At the HSE06 on r2SCAN geometries level, an O atom (bonded to 1 In, 1 Ga and 1 Zn at 1.81 to 2.08 Å) in amorphous InGaZnO4 of low density (5.24 g/cm³) (defect-free, quenched sample 1) (remark: such values missed their lab check; a learned potential made the glass) shows a quadrupole coupling C_Q of ¹⁷O of -4.92 MHz.